Computed values

Task: estimate the r2SCAN+rVV10 result for a Ni3Pt(10-10) slab in R-3m (6.0-Å-thick slab) (remark: doubtful: it includes the strain energy of another functional's geometry).
Answer: surface energy σ 2.40 J/m²

Q: What does r2SCAN-L give for RuV8Nb3 in R3m?
A: The density of states N(E) averaged over approximately EF ± 0.4 eV is 0.893 states/eV per atom.

Q: What does DFT (r2SCAN) give for an AlCu3Ni(11-20) slab in R3m (6.5-Å-thick slab) (remark: doubtful: it includes the strain energy of another functional's geometry)?
A: The surface energy σ is 1.57 J/m².

Task: estimate the PET-OMAD-S (machine-learned potential) result for Hf3TiW4As8 in Cm.
Answer: cell volume per atom 17.3 Å3/atom

Task: estimate the r2SCAN+SOC result for a Hg atom occupying an Al lattice site (Hg_Al) (next to 6 Al and 6 Ti) in HfGa2-type Al2Ti (1 in every 16 substituted).
Answer: density of states N(E) averaged over approximately EF ± 0.4 eV 0.427 states/eV per atom

Task: estimate the PET-OMat-S (machine-learned potential) result for a SnRuMn2(110) slab in F-43m (8.6-Å-thick slab).
Answer: surface energy σ 1.37 J/m²

Task: estimate the DFT (PBEsol) result for AgLaOSe in P4/nmm.
Answer: average electron effective mass 0.24 m₀

Q: What does r2SCAN+rVV10 give for a Te atom occupying a Ni lattice site (Te_Ni) in gamma-Ni2SiO4 (1 in every 8 substituted)?
A: The ΔE_sub is 5.16 eV.

Q: What does rev-vdW-DF2 give for NbZrHf2S8 in Pm (remark: doubtful: it includes the strain energy of another functional's geometry)?
A: The formation energy per atom is -1.58 eV atom⁻¹.

Q: What does DFT-LDA give for a neutral S vacancy (V_S) (site 2 of 7) in Mo3NbS7Se in Cm (relative to the pure elements, supercell of 24 atoms) (remark: doubtful: it includes the strain energy of another functional's geometry)?
A: The formation enthalpy is 3.72 eV.

Task: estimate the DFT (r2SCAN) result for Ti5CsSe8 in C2/m.
Answer: density of states N(E) averaged over approximately EF ± 0.4 eV 0.656 states/eV per atom

Task: estimate the rVV10 result for a sheet of Hf2SeTe3 in Pm (3 layers).
Answer: energy of cleavage 0.42 J/m²